First-principles data

Formula	Case	Method	Remark	ε(+2/0) − E_VBM, a-Al₂O₃ [eV]
an O vacancy with added S near the interface of amorphous Al2O3 on amorphous SiO2	0.6 Å into the amorphous Al2O3 from interface 1	TASK	one site in one model; the glass itself may hold the carrier; includes a wider rearrangement of the stack; its depth differs with its charge; the same calculation in HSE06 missed its lab check	0.32